Calculated properties

| formula | space group | system | theory | calculated electronic band gap [eV] |
|---|---|---|---|---|
| HfZr3O8 | P-4m2 | +2.25% shear strain between [001] and [110] | PBE0@PBE | 6.88 |